Cs2SrH4 in I4/mmm; HSE06; calculated E_g^dir: 3.85 eV
RuCrSr2O6 in #87, double counting: following, kelvin: 600; PBEsol+DMFT at 600 K, paramagnetic; DMFT-calculated electronic gap of the paramagnet: 1.2 eV; DMFT long-time local moment along one axis in the paramagnetic state, maximum over sites: 2.8 μB; largest instantaneous local magnetic moment along one axis from DMFT: 3.01 μB
Fe9Ge3O16 in Pm; r2SCAN+U; mass density: 5.40 g cm⁻³
Au4Li5O8F in #12; r2SCAN; calculated band-gap energy: 1.81 eV
SrAcVTcO6 in P-1; r2SCAN; heat of formation: -2.87 eV/atom
VCr2ScS6 in #148; r2SCAN+rVV10; volume per atom: 18.3 Å³ per atom
skutterudite NiAs3; r2SCAN; magnetic moment per atom: 0.00 μB per atom
Cu3NbS4 (copper niobium sulfide) in #111; PBE; mass density: 4.37 g cm⁻³; energy relative to competing phases: 106 meV atom⁻¹; cohesive energy: 4.24 eV/atom
AlPt2LaGe in #129; r2SCAN; mass density: 10.68 g cm⁻³; cohesive energy: 5.67 eV/atom; N(E_F): 0.494 per eV per atom
RbFeTi2O6 in Immm; r2SCAN; magnetic moment per atom: 0.00 μB per atom
ReMgH9 in #174; r2SCAN; heat of formation: -0.13 eV/atom
Na6P4O10·4H2O in #2; r2SCAN; magnetic moment per atom: 0.00 μB per atom
Mn(OH)3 (manganese(III) hydroxide) in #9; r2SCAN+rVV10; largest atomic magnetic moment: 3.37 μB; saturation magnetic polarisation J_s: 0.87 T; absolute spin polarisation at the Fermi level: 100 %
SnHf3 in #223; r2SCAN; volume per atom: 21.6 Å³ per atom
WTmO4Cl in #2; HSE06; heat of formation: -2.68 eV/atom
CoFeTiSb in #216; r2SCAN; magnetic moment per atom: 0.50 μB per atom
LiTaOF4 in P4/n; r2SCAN+rVV10; heat of formation: -3.40 eV/atom
Mn2NaRbN4 in #146; r2SCAN; largest atomic magnetic moment: 1.13 μB; saturation magnetic polarisation J_s: 0.00 T; absolute spin polarisation at the Fermi level: 0.0 %; min(E_non-FM) − E_FM: -32 meV per magnetic atom
CsAg3S2 in R-3m; r2SCAN; mass density: 4.21 g cm⁻³; energy relative to competing phases: 115 meV atom⁻¹; cohesive energy: 2.95 eV/atom
CsCaCl3 (cesium calcium chloride) in #148; r2SCAN+rVV10; calculated E_g^dir: 5.79 eV
CoTcSrSi2 in #129; r2SCAN; volume per atom: 17.6 Å³ per atom
CePrAl2O6 in R32; PBE (remark: 4f moments left out); largest atomic magnetic moment: 0.93 μB; saturation magnetic polarisation J_s: 0.11 T
V6Si2B in P-62m; r2SCAN (remark: the magnetic order is undecided); largest atomic magnetic moment: 0.34 μB; saturation magnetic polarisation J_s: 0.10 T; absolute spin polarisation at the Fermi level: 9 %; min(E_non-FM) − E_FM: 4 meV per magnetic atom
FeCdS2 in #166; r2SCAN; heat of formation: -0.52 eV/atom